{"formula": "WSe2", "case": "recoiling W atom, 2H polytype, bonded to 6 Se, 150-atom cell at 0 K, at r2SCAN+rVV10's lattice, kicked about 3° off [0001], 48° from pointing at a bonded neighbour, on a line that passes 0.2 Å from the Se atom 4.9 Å ahead, one trajectory after a recoil of 17.2 eV", "xc": "r2SCAN molecular dynamics", "time of maximum E_pot [fs]": 189.3, "distance between the recoiling atom and its original site at the time of maximum PE [Å]": 2.95, "minimum Se–Se distance reached in the cell [Å]": 2.60, "closest approach between any selenium atom and any tungsten atom in the cell [Å]": 2.13, "minimum W–W distance reached in the cell [Å]": 2.95}
{"formula": "gas-phase protolysis WH(CH3O)Cp2 + CH3OH → W(CH3O)2Cp2 + H2", "xc": "ωB97X-D3(BJ)", "W–O internuclear separation for the new bond in the first-listed product [Å]": 2.02, "Mayer bond index for the W-O bond formed in the first product": 0.87, "q_Hirshfeld(W) in product 1 [e]": 0.45, "interatomic distance for the second product's new H-H bond [Å]": 0.76, "Mayer bond order of the new H-H bond in the second product": 1.00}
{"formula": "indium gallium oxide (amorphous, 2 In per 1 Ga)", "case": "O atom (neighbours Ga at 1.88 Å (which has 5 O), In at 2.07 Å (5 O), In at 2.22 Å (6 O); 3.53 Å from the defect) at an O vacancy (charge +2; the missing O was bonded to 2 In and 1 Ga; nearest metals Ga at 2.6 Å, In at 2.6 Å, In at 2.8 Å, In at 3.2 Å and In at 3.4 Å)", "xc": "r2SCAN", "remark": "such values missed their lab check; a learned potential made the glass; includes a lasting rearrangement of the glass", "¹⁷O quadrupolar coupling constant C_Q [MHz]": 4.76, "quadrupolar asymmetry parameter ηQ": 0.51}
{"formula": "(101) surface of α-cristobalite SiO2 with a single-silanol density of 4.9 nm⁻²", "case": "C atom (in a molecule with no bond to the surface; bonded to 3 H and N; one of 4 alike) of intact adsorbed Hf(NEtMe)4, areal coverage of 0.61 per square nanometer", "xc": "PBEsol ΔSCF on r2SCAN+rVV10 geometries", "remark": "not checked against measurements; at best metastable, as a reacted form is lower", "core-level shift of C 1s, referenced to C bonded to 3 H and N in isolated Hf(NEtMe)4, mean of 4 such atoms [eV]": 0.01}
{"formula": "adsorbate-free Mo(110)", "case": "I atom (bonded to Ti, and to 2 Mo of the surface; one of 2 alike) of intact adsorbed TiI4, areal coverage of 0.89 per square nanometer", "xc": "r2SCAN+rVV10", "remark": "partly dissociated, with a bond stretched by over 18%; at best metastable, as a reacted form is lower", "d_I-Ti [Å]": 2.86, "minimum I–Mo bond distance to the substrate [Å]": 2.89, "largest I(adsorbate)–Mo(surface) bond distance [Å]": 2.96, "perpendicular height above the outermost heavy atom of the adsorbate-free substrate [Å]": 2.7}
{"formula": "gaseous GeN", "case": "name: germanium mononitride", "xc": "G0W0@ωB97X-D3(BJ)//ωB97X-D3(BJ)", "remark": "not checked against measurements", "binding energy of occupied level 7 counted down from the HOMO, degenerate levels counted once [eV]": 22.6, "binding energy of occupied level 8 counted down from the HOMO, degenerate levels counted once [eV]": 24.1}
{"formula": "amorphous In-Ga-Zn oxide (In:Ga:Zn = 1:3:6)", "case": "Zn atom (bonded to 5 O; to 6 O without the defect; 3.46 Å from the defect) at an O vacancy with one H 2.4 Å away (charge -1; as H on metal; the missing O was bonded to 2 In, 1 Ga and 1 Zn; the metals nearest to the vacant site are In at 1.7 Å, Ga at 1.9 Å, Zn at 2.3 Å, In at 2.6 Å and Zn at 3.4 Å)", "xc": "r2SCAN", "remark": "such values missed their lab check; a learned potential made the glass; it may ionize in a larger cell; metals trap two of the electrons, and in HSE06 such forms are almost never as stable as charge +1", "⁶⁷Zn quadrupolar coupling constant C_Q [MHz]": -18.3, "quadrupolar asymmetry parameter ηQ": 0.48}
{"formula": "Si2N2O", "sg": "Cmc21", "case": "Al on Si's site next to B on Si's site, charge 0, spin 1, about C1 symmetry, nucleus: Si with 1 O at 1.62 Å and 3 N at 1.66 to 1.82 Å, 3.23 Å from the atom with the most spin", "xc": "HSE06", "remark": "the isotropic part lacks core polarization", "eigenvalue of A(²⁹Si) closest to zero [MHz]": 12.5, "median-magnitude eigenvalue of A(²⁹Si) [MHz]": 13.4, "²⁹Si principal hyperfine coupling constant of largest magnitude [MHz]": 13.7}
{"formula": "adsorbate-free Ta(110)", "case": "N atom (in C6H18N3Ti; bonded to 2 C and Ti, and to Ta of the surface; one of 2 alike) of the adsorbed product of the step Ti(NMe2)4 → Ti(NMe2)3* + NMe2*, areal coverage of 0.81 per square nanometer", "xc": "r2SCAN ΔSCF on r2SCAN+rVV10 geometries", "remark": "not checked against measurements; the product may have lower forms", "N 1s BE shift vs. N bonded to 2 C and Ti in Ti(NMe2)4(g) (adsorbate-free surface WF added) [eV]": 0.64, "initial-state part of the N 1s shift (relative to N bonded to 2 C and Ti in gaseous Ti(NMe2)4, after adding the adsorbate-free surface's work function) [eV]": 2.61, "final-state (screening) part of the N 1s shift (relative to N bonded to 2 C and Ti in gaseous Ti(NMe2)4, after adding the adsorbate-free surface's work function) [eV]": -1.97}
{"formula": "diamond(100)-(2×1), with one H on each dimer atom, after replacing 15.8 H per nm² by F", "case": "reaction H(surface) + 1/2 F2(g) → F(surface) + 1/2 H2(g), 1.01 nm² cell", "xc": "HSE06//r2SCAN+rVV10", "remark": "r2SCAN+rVV10 missed its lab check on metals", "mean ΔE_rxn from zero up to this coverage [eV]": -1.68}
{"formula": "HCN(a) → CN(a) + H(a) on the Ir(100) facet", "xc": "rev-vdW-DF2", "C–H distance in the transition state, breaking bond [Å]": 1.44, "ν‡ (magnitude of the imaginary frequency, fixed slab) [cm^-1]": 773, "Bader charge on the adsorbate in the transition state (net) [e]": -0.66, "zero-point energy correction to the forward activation energy [eV]": -0.13}
{"formula": "rutile GeO2 (P42/mnm) with Ta on 6.25% of the Ge sites (2.2×10²¹ cm⁻³)", "case": "periodic array of neutral dopants, at the undoped r2SCAN lattice, no spin-orbit coupling", "xc": "TASK on r2SCAN geometries", "remark": "not checked against measurements", "folding-corrected conduction band slope dE/dk relative to the undoped band's, at the energy one electron per dopant would fill up to": 0.98, "retained spectral weight (unfolded conduction band, at the level for 1 electron/dopant) [%]": 90, "fraction of conduction-band weight on tantalum at the level one electron per dopant would fill to [%]": 1.8, "site-projected conduction-band weight (replaced atom, before doping, at the level reached with one electron per dopant) [%]": 3.5}
{"formula": "chlorine-terminated Ge(001)-2×1 surface", "case": "reaction SiH4(g) + Cl* → SiH3* + HCl(g) (exchange with a surface group; the two bonds swap partners) at a surface Sn atom next to Ge, lateral cell area of 2.56 nm²", "xc": "RPBE//r2SCAN+rVV10", "remark": "not checked against measurements", "energy of adsorption before reaction, with negative values for bound states [eV]": 0.33, "ΔE_rxn from the separated reactants to the separated products [eV]": 0.28, "reaction energy to the adsorbed product state, referenced to the separated reactants, before desorption [eV]": 0.89, "energy needed to release the adsorbed product into the gas phase [eV]": -0.61}
{"formula": "amorphous Ga-Zn oxide (Ga:Zn = 1:5)", "case": "Zn atom (bonded to 4 O; 3.29 Å from the defect) at interstitial H (charge -1; as a hydroxyl; nearest metals Zn at 2.5 Å, Zn at 2.6 Å, Zn at 2.7 Å, Zn at 2.8 Å and Zn at 2.9 Å)", "xc": "r2SCAN", "remark": "not checked against measurements; a learned potential made the glass; metals trap two of the electrons, and in HSE06 such forms are almost never as stable as charge +1; includes a lasting rearrangement of the glass; without the cell's charged background, about 0.2 eV higher per unit of positive charge; with the core hole its sign may differ", "initial-state zinc 1s core-electron binding energy minus its mean value in the film without defects [eV]": 0.04, "Zn 1s binding energy shift without final-state effects, relative to the same atom in the absence of the defect [eV]": -0.03}
{"formula": "hydroxylated α-Al2O3(0001), with 15.3 bridging OH per nm²", "case": "band of the antisymmetric Mo-F stretch of F bonded to Mo (mixed with the Mo-O stretch of OH bonded to Mo; the higher in wavenumber of 2 such; one mode per cell) at the reacting site after the step O-MoF5* + H2O → O-MoF4(OH)* + HF (earlier: MoF6 binds at O-H and loses F as HF), 1.4 nm² cell", "xc": "rev-vdW-DF2", "remark": "the product may have lower forms", "average length of the stretching bonds [Å]": 1.890}
{"formula": "4H-SiC", "case": "Ti_Si–O_i complex, minimum-energy configuration at every charge state", "xc": "r2SCAN", "remark": "not checked against measurements", "P_min (q = 0), lowest principal value of the elastic dipole tensor Pij (P > 0 for expansion) [eV]": 12.4, "second-largest principal component of the elastic dipole tensor for charge state 0 (positive if the defect expands the lattice) [eV]": 16.1, "largest principal value of the elastic dipole tensor in charge state 0 (positive for lattice expansion) [eV]": 35.6}
{"formula": "the reaction CHCCHCHO* + O* → CHCCHCO* + OH* on Rh(100)", "xc": "harmonic transition-state theory on r2SCAN+rVV10//rev-vdW-DF2", "remark": "the same calculation in rev-vdW-DF2 missed its lab check on barriers", "log10 of the site-normalized forward rate constant in s⁻¹ at unit coverages, 200 °C": -2.3, "log10 of the site-normalized forward rate constant in s⁻¹ at unit coverages, 300 °C": 0.4, "log10 of the site-normalized forward rate constant in s⁻¹ at unit coverages, 400 °C": 2.3, "lg(k_rev/s⁻¹) at 300 °C, site-normalised, unit coverages": 0.2}
{"formula": "β-Ga2O3", "sg": "C2/m, no. 12", "case": "Mg_Ga–v_Ga complex, Ga sites: CN = 4 to O, d_avg = 1.84 Å, and CN = 6 to O, d_avg = 2.00 Å, M = 2 μB (q = -2), 1 μB (q = -3), metastable at q = -2", "xc": "HISS", "remark": "the pair isn't bound at some charges; an unsure charge correction; its two charges lie on unlike sites; such values missed their lab check", "FWHM at 0 K of the luminescence from electron capture by a centre of charge -2 [eV]": 0.65}
{"formula": "Ru(EtCp)2 adsorbed on bare β-Si3N4(0001)", "case": "non-dissociative adsorption, θ = 0.67 nm⁻²", "xc": "r2SCAN+rVV10", "remark": "partly dissociated, with a bond stretched by over 18%; the surface is metastable, as it has a lower form", "largest change in C-H bond length on adsorption [Å]": 0.020}
{"formula": "aminated m-HfO2(001) (3.8 μ-NH2 nm⁻², 3.8 μ-OH nm⁻²)", "case": "surface Hf atom (bonded to 6 O and N, and to F of the adsorbate; 1.5 Å below the adsorbate-free surface's top heavy atom) beside intact adsorbed BF3, areal coverage of 0.95 per square nanometer", "xc": "r2SCAN ΔSCF on r2SCAN+rVV10 geometries", "remark": "its lab check passed, but had no case like this; the surface is metastable, as it has a lower form; less sure for a transition metal in a compound", "Hf 4f7/2 relative binding energy (substrate line set to zero) [eV]": 0.38, "initial-state Hf 4f7/2 chemical shift referenced to the substrate signal [eV]": 0.27, "final-state component of the Hf 4f7/2 CLS (referenced to the substrate line) [eV]": 0.11}
{"formula": "indium gallium oxide (amorphous, 1 In per 5 Ga)", "case": "H atom (of a hydroxyl; nearest O at 0.979 and 1.74 Å; its O has Ga at 1.93 Å (which has 4 O), In at 2.16 Å (6 O)) at interstitial H (charge -1; as a hydroxyl; nearest metals In at 2.5 Å, Ga at 2.6 Å, Ga at 2.6 Å, In at 3.0 Å and Ga at 3.2 Å)", "xc": "r2SCAN", "remark": "such values missed their lab check, which had only other elements; a learned potential made the glass; metals trap two of the electrons, and in HSE06 such forms are almost never as stable as charge +1", "²H quadrupole coupling C_Q (eQV_zz/h) [MHz]": 0.245, "quadrupolar asymmetry parameter ηQ": 0.08}
{"formula": "otherwise H-covered Si(110)", "case": "reaction SiCl4(g) → SiCl3* + Cl* (dissociative adsorption) at two top atoms that face each other across a trough (bare Si and bare Si), 1.25 nm² cell", "xc": "r2SCAN+rVV10", "interatomic distance of the newly created Si-Si bond in the reaction product [Å]": 2.39, "length of the newly formed Cl-Si bond in the product [Å]": 2.08}
{"formula": "fluorinated monoclinic HfO2(-111), with 18.3 F per nm²", "case": "reaction Hf(C2H5)3* + F* → Hf vacancy + HfF(C2H5)3(g) at a top Hf atom (originally bonded to 6 F; already out on the surface, 6.3 Å from its lattice site), in a rebuilt form of the surface, 1.31 nm² cell", "xc": "rev-vdW-DF2//r2SCAN+rVV10", "remark": "not checked against measurements; the surface has many rebuilt forms, and lower ones may exist; the surface is metastable, as it has a lower form", "desorption energy of the volatile etch product [eV]": 1.96}
{"formula": "a shorted capacitor of tetragonal (P4mm) PbZr0.5Ti0.5O3 (001) between O-ended IrO2(101) electrodes", "case": "11 cation planes thick, ending in PbO, ordered alloy, rutile IrO2 strained to fit the film, single domain", "xc": "PBEsol on r2SCAN+rVV10 geometries", "remark": "not checked against measurements; the electrode is strained by up to 5.9%; an interface reacted", "out-of-plane E-field in the film (negative if depolarizing) [MV/cm]": -2.0}